First-principles data

* α-cristobalite SiO2(101) with 4.9 single silanols per nm², surface O atom (bonded to Si, and to In of the adsorbate; 0.1 Å above the adsorbate-free surface's top heavy atom; one of 2 alike) beside reacted In(NMe2)3 (turned into C6H20InN3 (with H2 from the slab, on O)), coverage 0.61 per nm²: r²SCAN+rVV10 (remark: other products may be lower) d(O–Si) 1.59 angstrom, O–In(ads) bond length 2.10 angstrom
* T-phase (P4mm) PbTiO₃ (001) layer between two grounded Pt (001) contacts, 17 cation planes thick, ending in TiO2, fcc Pt strained to fit the film, abrupt single-domain model, with Sn in place of all the outermost cations at its top interface: PBEsol on r²SCAN+rVV10 geometries (remark: not checked against measurements; carriers spilled into the film in r2SCAN+rVV10, so barriers and fields reflect a pinned band edge, not the interface; such voltages were far off in lab checks, mostly with the wrong sign) built-in potential difference at zero D field (electron SBH, top minus bottom) 0.68 V
* amorphous Al₂O₃ with 7.2 OH/nm², band of the bend of OH bonded to two Al (the 5th highest in wavenumber of 6 such; one mode per cell), cell area 1.1 nm²: PBEsol (remark: such values missed their lab check in r2SCAN+rVV10; one small patch, and a learned potential made the glass) harmonic vibrational frequency 850 cm-1
* hafnium (Hf) in P6₃/mmc, No. 194, In solute atom at an Hf lattice site near the I2 SF on (0001): r2SCAN nearest-neighbor distance of In on the site nearest the fault plane 3.16 angstrom, nearest-neighbor distance of In far from the fault 3.135 angstrom, V_rel (far from the fault) -1.6 Å3
* clean bixbyite In₂O₃(111) surface, surface In atom (bonded to 6 O; 0.8 Å below the surface's top heavy atom): r²SCAN ΔSCF on r²SCAN+rVV10 geometries (remark: its calibration, in a metal, may not carry over) In 3d5/2 photoelectron peak position on a vacuum-referenced binding-energy scale calibrated with one experimental line 448.85 eV
* transition state for the gas-phase silylation reaction TaCl₅ + SiH₂Cl₂ → Ta(SiHCl₂)Cl₄ + HCl, S = 0 pathway: ωB97X-D3(BJ) interatomic distance R(H-Cl) of the incipient bond 1.41 angstrom, Mayer's bond order for the nascent hydrogen-chlorine bond 0.62
* (110) surface of molybdenum with a 2×1 superstructure of oxygen in threefold hollows at half-monolayer coverage, Al atom (bonded to 2 C and Cl, and to O of the surface) of intact adsorbed AlMe2Cl, θ = 0.89 nm⁻²: RPBE ΔSCF on r²SCAN+rVV10 geometries (remark: not checked against measurements; at best metastable, as a reacted form is lower) ΔBE(Al 2p3/2) vs. Al bonded to 2 C and Cl in AlMe2Cl(g) (adsorbate-free surface work function added) -1.98 eV
* perovskite-type SrTiO₃ in which barium replaces 1 of the strontium atoms in 4 formula units, (001)-oriented film under +3% biaxial strain, space group Pm, pseudocubic axes with a ≤ b: PBEsol (remark: the same calculation in PBEsol on the r2SCAN+rVV10 structure missed its lab check; for one orientation of the dopants) ε∞ along a 5.43, optical dielectric constant along the b axis 5.42, high-frequency dielectric constant along c 5.95
* amorphous In-Ga-Zn oxide (In:Ga:Zn = 5:1:3), O atom (bonded to 3 In and 1 Zn at 1.96 to 2.28 Å), defect-free, quenched sample 1: r2SCAN (remark: such values missed their lab check; a learned potential made the glass) ¹⁷O C_Q -2.10 MHz, asymmetry parameter η of the electric field gradient tensor 0.81
* Sb substituting for Si at the Σ11 (113)[1-10] symmetric tilt grain boundary in fluorite CoSi2, substituting for Si 2.3 Å from the boundary plane, one solute atom per 0.94 nm²: r2SCAN (remark: not checked against measurements) segregation energy relative to a substitutional site in bulk CoSi₂ (negative = favorable segregation) -0.14 eV
* gallium antimonide (GaSb), zinc atom occupying a gallium lattice site (ZnGa), charge state -1: r2SCAN Zn off-centering distance d_off 0.01 angstrom
* HfO2 in Pca21, Al on Hf's site next to interstitial H, in its lowest form at each charge: DD-r²SCAN (remark: not checked against measurements) Ω_rel at q = 0 -1.1 Å3, dE_f/dε for biaxial strain in the (001) plane, tension positive, q = 0 42 meV/%, formation energy change per unit tensile strain under [100] uniaxial stress, defect charge 0 -55 meV/%
* unsupported 6-cation-layer HfO₂ (001) slab cleaved from the monoclinic P21/c phase, 2×1 cell, bare, doped with 2 La for Hf and 1 O vacancy per 53 Å² cell, dopants in the second cation layer: LDA on r²SCAN+rVV10 geometries (remark: the same calculation in r2SCAN+rVV10 missed its lab check; the doped film is only metastable with the dopants in the middle) ΔE_seg referenced to the film's central layers (negative if exothermic) -0.470 eV per La
* amorphous InGaO_x (In/Ga = 1/2), In atom (bonded to 6 O at 2.09 to 2.62 Å), melt-quench model no. 2, without defects: r²SCAN with semicore states (remark: such values missed their lab check, which had only other elements; a learned potential made the glass) ¹¹⁵In quadrupole coupling C_Q (eQV_zz/h) 258 MHz
* amorphous In-Zn oxide (In:Zn = 2:1), In atom (bonded to 6 O; 3.72 Å from the defect) at interstitial H (charge -1; as a hydroxyl; nearest metals In at 2.6 Å, Zn at 2.7 Å, In at 2.7 Å, In at 2.7 Å and Zn at 2.8 Å): r2SCAN (remark: such values missed their lab check, which had only other elements; a learned potential made the glass; it may ionize in a larger cell; metals trap two of the electrons, and in HSE06 such forms are almost never as stable as charge +1) ¹¹⁵In quadrupole coupling C_Q (eQV_zz/h) 261 MHz, asymmetry parameter η of the electric field gradient tensor 0.50
* fluorinated ZnO(101̄0) in the wurtzite structure, 11.9×10¹⁴ F/cm², ligand transfer F* + SiCl3(CH3) → Cl* + SiFCl2(CH3), which hands Cl to a top Zn atom (originally bonded to 4 F and 1 O), 1.34 nm² surface cell: r²SCAN+rVV10 (remark: not checked against measurements; the surface is metastable, as it has a lower form) reactant adsorption energy before reaction (negative means binding) -0.61 eV, overall reaction energy, separated reactants to separated products -1.06 eV, final-state energy before desorption, relative to the separated reactants -1.07 eV, energy change on desorption of the gaseous product 0.01 eV
* fcc lithium, single-crystalline, (110) top surface, in-plane current with I ⟂ [11̄0], specularity parameter p = 0 at all surfaces: r²SCAN + a Boltzmann size-effect model (remark: not checked against measurements) ρ(295 K) of a square wire, w = h = 5 nm 26.0 micro-ohm cm, ρ(295 K) of a square wire, w = h = 10 nm 17.2 micro-ohm cm, ρ(295 K) of a square wire, w = h = 20 nm 12.8 micro-ohm cm
* neutral Cl atom interacting with a neutral Sn atom in vacuum, state: lowest found, energy reference: free atoms: scalar-relativistic LDA (remark: not checked against measurements) interaction energy ΔE_int at 2 Å -3.422 eV, interaction energy ΔE_int at 2.2 Å -4.541 eV
* gaseous SnCl3(NiPr2), name: trichloro(diisopropylamido)tin: ωB97M-V without VV10//ωB97X-D3(BJ) total dipole moment 3.63 D
* silicon (Si) in Fd3̄m, No. 227, periodically ordered alloy containing 1 Sn_Si per 8 Si lattice sites, charge-neutral Si₇Sn cell with P4̄3m symmetry, under [111] uniaxial tensile stress, remaining stresses zero: r2SCAN transverse strain perpendicular to the loading direction and to [11̄0] at 1% tensile strain -0.2 %, transverse strain perpendicular to the loading direction and to [11̄0] at 2.5% tensile strain -0.4 %, transverse strain perpendicular to the loading direction and to [11̄0] at 5% tensile strain -0.8 %, transverse strain perpendicular to the loading direction and to [11̄0] at 7.5% tensile strain -1.1 %, transverse strain perpendicular to the loading direction and to [11̄0] at 10% tensile strain -1.3 %, transverse strain perpendicular to the loading direction and to [11̄0] at 12.5% tensile strain -1.5 %
* short-circuited Ru(0001)/Hf₀.₅Zr₀.₅O₂(111)/Ru(0001) capacitor with a polar Pca2_1 film, 6 cation planes thick, ordered alloy, hcp Ru strained to fit the film, abrupt single-domain model, polarization counted from cubic fluorite, with 1 O added for each outermost cation at its top interface, polarized away from the top interface: TASK on r²SCAN+rVV10 geometries (remark: not checked against measurements) E⊥ in the film (normal to the film plane, negative if opposing P) -4.9 MV/cm
* gas-phase protolysis Ni(tmeda)Cl2 + CH3OH → Ni(tmeda)(CH3O)Cl + HCl, tmeda: tetramethylethylenediamine: PBE0-D3(BJ)//ωB97X-D3(BJ) (remark: the same calculation in ωB97M-V missed its lab check on transition metals' reaction enthalpies) H(products) − H(reactants) at 298 K 105.3 kJ/mol
* Ni₃Sn in P6₃/mmc, No. 194, structure optimized with r2SCAN: r²SCAN with spin–orbit coupling resistivity–mean free path product for transport along a, constant-λ approximation 19.6 ×10⁻¹⁶ Ω m², resistivity–mean free path product for transport along c, constant-λ approximation 7.73 ×10⁻¹⁶ Ω m², resistivity scaling figure of merit ρλ (constant-λ approximation, from orientation-averaged σ) 13.0 ×10⁻¹⁶ Ω m²
* otherwise hydrogen-terminated 4H-SiC(0001) surface with steps one bilayer high, reaction H2(g) + Cl* → H* + HCl(g) (exchange with a surface group; the two bonds swap partners) at a surface C atom at a step's edge, neighbouring C atom carrying H, lateral cell area 2.62 nm²: HSE06-D3(BJ)//r²SCAN+rVV10 (remark: not checked against measurements; other bonds change too) activation energy with respect to the adsorbed reactant 2.76 eV, ΔE‡ measured from the infinitely separated reactants 2.68 eV, activation energy of the reverse reaction starting from the adsorbed products 4.11 eV